At the HSE06@PBE level, WMoO6 [Pmm2] (+2.4% (001) biaxial strain) shows a calculated E_gap of 1.7 eV.
At the DFT (PBEsol) level, titanium dioxide (TiO2) [P3221] shows a static ε_r of 8. In the lab, TiO2 (rutile, P42/mnm) shows a static permittivity of 173 (single crystal, along the principal crystal axis).
At the DFT (PBEsol) level, CrGaO3 [R32] (+2.25% biaxial strain in the (0001) plane) shows a largest local magnetic moment (spin contribution) of 2.649 Bohr magnetons, an energy relative to the unstrained structure of 11.10 meV per atom and a mean in-plane stress (negative in compression) of 8.389 GPa.
At the DFT (PBE) level, SnSiO4 [P-421m] (+0.75% (001) biaxial strain) shows an atomic volume of 10 Å³/atom.